Computed values

[PET-OMat-S (machine-learned potential)] In₂AlN₃ [P3m1], neutral N-site vacancy (V(N)) (site 4 of 6), pure-element reservoirs, 36-atom supercell: E_f = 1.58 eV
[PET-OMAD-S (machine-learned potential)] ordered Zr₂Se₀.₇₅S₀.₂₅ [Imm2]: compression modulus = 105 GPa
[r2SCAN+rVV10] 1T-hafnium(IV) telluride [P-3m1], Ir at the Hf position (Ir(Hf)), sublattice concentration 1/9: energy of substitution = 2.83 eV
[WC] CoAg4Al3 [Pmm2], Pd substituting for Co, 1 in 4 (remark: doubtful: it includes the strain energy of another functional's geometry): energy of substitution = -1.31 eV